At the PBEsol level, the Y-Co compound YCo (Cmcm, No. 63) (-1% uniaxial strain parallel to [100]) shows a density of states N(E) averaged over approximately E_F ± 0.2 eV of 0.937 states/eV per atom, a mean carrier speed at the Fermi energy of 1.733 10⁵ m/s, a strain energy of 0.341 meV atom⁻¹ and a tension-positive uniaxial stress of -0.596 GPa. At the r2SCAN level, Ba6MgAg (I4/mmm) shows a density of states N(E) averaged over approximately E_F ± 0.2 eV of 1.204 states/eV per atom, a G_VRH of 7.26 GPa, an aggregate Young's modulus Y (VRH) of 17.99 GPa, an elastic stiffness c11 of 20.04 GPa, an elastic stiffness c12 of 8.49 GPa and an elastic stiffness c13 of 6.84 GPa. At the vdW-DF3-opt1 level, the manganese oxide Mn6O (P-31m, No. 162) shows a density of states N(E) averaged over approximately E_F ± 0.2 eV of 1.120 states/eV per atom. At the HSE06 level, A15 IrTi3 (+2.25% [110] uniaxial strain, lateral dimensions fixed) (remark: doubtful: the cells may differ in a second way, such as a distortion that only some of them made, so their differences needn't come from the stated change) shows a density of states N(E) averaged over approximately E_F ± 0.2 eV of 0.806 states/eV per atom. According to LDA, Sc2MnCuGe4 (Amm2) has a density of states N(E) averaged over approximately E_F ± 0.2 eV of 0.571 states/eV per atom, a spin polarization near E_F of -33.77 % and a highest spin moment of any atom of 0.931 Bohr magnetons. According to MVS, the Ir-V-Al compound Ir2VAl (Fm-3m, No. 225) has a density of states N(E) averaged over approximately E_F ± 0.2 eV of 1.043 states/eV per atom, a mean carrier speed at the Fermi energy of 1.649 10⁵ m/s, a spin polarization near E_F of 100 % and a highest spin moment of any atom of 1.389 Bohr magnetons. At the r2SCAN level, the Nb-V-Mo compound Nb4V2Mo3 (P-3m1, No. 164) (under biaxial strain of +2% in the (0001) plane, other dimensions fixed) shows a density of states N(E) averaged over approximately E_F ± 0.2 eV of 1.070 states/eV per atom and a half-trace of the in-plane stress tensor (compression negative) of 7.924 GPa. At the r2SCAN level, the Mn-Co compound MnCo7 (Im-3m, No. 229) shows a density of states N(E) averaged over approximately E_F ± 0.2 eV of 0.749 states/eV per atom, a spin polarization near E_F of -63.26 % and a highest spin moment of any atom of 3.485 Bohr magnetons. At the PBEsol level, Zn2Mg2CaSrGe4 (C222, No. 21) (+2% [001] uniaxial strain, lateral dimensions fixed) (remark: doubtful) shows a density of states N(E) averaged over approximately E_F ± 0.2 eV of 0.339 states/eV per atom. According to HISS, the nickel telluride Ni3Te4 (R-3m, No. 166) (external pressure of 20 GPa) has a density of states N(E) averaged over approximately E_F ± 0.2 eV of 0.453 states/eV per atom. At the PBEsol level, ZrPt7 (I4/mmm) shows a density of states N(E) averaged over approximately E_F ± 0.2 eV of 0.908 states/eV per atom. According to vdW-DF2, the Mo-W-Co-Al compound MoWCoAl6 (P2, No. 3) has a density of states N(E) averaged over approximately E_F ± 0.2 eV of 0.523 states/eV per atom. At the v2-sregTM level, the Ti-Mn-Co compound TiMnCo6 (P4/mmm, No. 123) (biaxially strained by +0.5% in the (001) plane) shows a density of states N(E) averaged over approximately E_F ± 0.2 eV of 1.149 states/eV per atom, a spin polarization near E_F of -22.44 % and a highest spin moment of any atom of 1.105 Bohr magnetons. According to PBEsol, Hg4CdSe2Te3 (C2/m, No. 12) (external pressure of 1.5 GPa) has a density of states N(E) averaged over approximately E_F ± 0.2 eV of 0.485 states/eV per atom. According to r2SCAN, theta-Al2Cu (I4/mcm) (+2.4% biaxial strain in the (100) plane, other dimensions held) has a density of states N(E) averaged over approximately E_F ± 0.2 eV of 0.331 states/eV per atom, a strain energy of 12.80 meV atom⁻¹ and a half-trace of the in-plane stress tensor (compression negative) of 5.634 GPa. At the PBEsol level, the Cr-Mn-Ni compound CrMn3Ni2 (Amm2, No. 38) shows a density of states N(E) averaged over approximately E_F ± 0.2 eV of 1.326 states/eV per atom.